Computed values

Within HSE06 ΔSCF on r2SCAN+rVV10 geometries, a surface Ge atom (bonded to 3 Ge, and to N of the adsorbate; 0.6 Å below the adsorbate-free surface's top heavy atom; one of 2 alike) beside intact adsorbed SiH(NMe2)3 on bare Ge(100), with buckled dimers (p(2×2)) (coverage 0.78 per nm²) (remark: its lab check passed, but had no case like this; a 3p hole stands in for the 3d one) is found to have a binding energy Eb of the germanium 3d5/2 level with respect to the vacuum level of the surface without adsorbates (calibrated to one measured line) of 34.37 eV and a ΔEB(Ge 3d5/2) relative to the substrate line of 0.55 eV.